{"formula": "amorphous Hf0.59Al0.41OxNy (N/(N+O) = 0.42)", "xc": "r2SCAN+rVV10", "remark": "a learned potential made the glass", "harmonic c_V at 500 K [J g⁻¹ K⁻¹]": 0.388, "harmonic c_V at 600 K [J g⁻¹ K⁻¹]": 0.404}
{"formula": "amorphous O0.7143Ta0.2857", "case": "oxygen-site hydrogen, average over sites", "xc": "HSE", "remark": "this method missed its lab check; a learned potential made the glass; only 3 of 6 sites gave a value", "vertical charge transition level above the VBM, charge -1 to 0 [eV]": 3.76, "unrelaxed charge transition level, energy below E_CBM, -1 → 0 in the -1 geometry [eV]": 1.18}
{"formula": "amorphous O0.6667Hf0.1667Si0.1667", "case": "silicon-site zirconium, average over sites", "xc": "HSE", "remark": "this method failed its lab check; a learned potential made the glass", "E(0/1+) - E_VBM [eV]": 0.71, "E_CBM - E(0/1+) [eV]": 5.23}
{"formula": "amorphous Hf53Al19Nb17Zr11 oxide", "xc": "r2SCAN+rVV10", "remark": "a learned potential made the glass", "volumetric mass density [g/cm^3]": 7.20}
{"formula": "amorphous Zn54Mg27Al19 oxide", "xc": "r2SCAN+rVV10", "remark": "a learned potential made the glass", "volumetric mass density [g/cm^3]": 4.33}
{"formula": "amorphous O0.6667Ti0.3333", "case": "hydrogen in an interstitial position", "xc": "HSE", "remark": "this method missed its lab check; a learned potential made the glass; only 5 of 12 sites gave a value", "1σ site-to-site variation in the vertical trap level above E_V, charge state change 0 to +1 [eV]": 0.08}
{"formula": "amorphous Al0.57Zn0.37Si0.06O1.345", "xc": "r2SCAN+rVV10", "remark": "a learned potential made the glass", "Cahill-Watson-Pohl minimum thermal conductivity at T = 300 K [W m⁻¹ K⁻¹]": 1.2, "glass-limit thermal conductivity from Cahill's formula for T ≫ Θ_D [W m⁻¹ K⁻¹]": 1.5, "compressional wave velocity [km s⁻¹]": 6.57, "shear wave velocity [km s⁻¹]": 3.49}
{"formula": "amorphous (B2O3)0.61(BaO)0.3(Al2O3)0.09", "xc": "r2SCAN+rVV10", "remark": "a learned potential made the glass", "high-frequency dielectric constant": 2.50, "zero-frequency dielectric constant": 6.58}
{"formula": "amorphous La0.61Al0.39OxNy (N/(N+O) = 0.15)", "xc": "r2SCAN+rVV10", "remark": "a learned potential made the glass", "high-frequency dielectric constant": 4.14, "zero-frequency dielectric constant": 22.6}
{"formula": "amorphous Zr54W28Al18", "xc": "r²SCAN", "remark": "a learned potential made the glass; this method failed its lab check", "thermal conductivity at 300 K [W m⁻¹ K⁻¹]": 5.02, "k_e (T = 300 K) [W m⁻¹ K⁻¹]": 4.56, "phonon contribution to the thermal conductivity at 300 K [W m⁻¹ K⁻¹]": 0.46}
{"formula": "SnO2-Ga2O3-HfO2 glass (17.5 mol% HfO2 and 9.3 mol% Ga2O3, balance SnO2)", "xc": "r2SCAN+rVV10", "remark": "a learned potential made the glass", "mass per unit volume [g/cm^3]": 6.821, "Young's modulus E [GPa]": 126.456, "avg. CN of cations": 5.758, "average nearest-neighbor bond length [Å]": 2.052, "energy of formation ΔE_f [eV atom⁻¹]": -2.086}
{"formula": "amorphous Ga30Se70", "xc": "r2SCAN+rVV10", "remark": "a learned potential made the glass; its conductivities tend to be high", "Cahill-Watson-Pohl minimum thermal conductivity at T = 300 K [W m⁻¹ K⁻¹]": 0.33, "glass-limit thermal conductivity from Cahill's formula for T ≫ Θ_D [W m⁻¹ K⁻¹]": 0.34, "compressional wave velocity [km s⁻¹]": 2.63, "shear wave velocity [km s⁻¹]": 1.46}
{"formula": "amorphous Hf0.6La0.4OxNy (N/(N+O) = 0.46)", "xc": "r2SCAN+rVV10", "remark": "a learned potential made the glass", "harmonic c_V at 500 K [J g⁻¹ K⁻¹]": 0.303, "harmonic c_V at 600 K [J g⁻¹ K⁻¹]": 0.311}
{"formula": "amorphous Ge34Sb15Te51", "xc": "r2SCAN+rVV10", "remark": "a learned potential made the glass", "volumetric mass density [g/cm^3]": 5.65}
{"formula": "amorphous Al0.8Sc0.2OxNy (N/(N+O) = 0.35)", "xc": "r2SCAN+rVV10", "remark": "a learned potential made the glass", "high-frequency dielectric constant": 3.72, "zero-frequency dielectric constant": 11.2}
{"formula": "amorphous Sn0.66Zn0.34O1.66", "xc": "r2SCAN with HSE06's shift", "remark": "a learned potential made the glass", "calculated Tauc optical gap [eV]": 2.180, "RI at 633 nm": 2.076}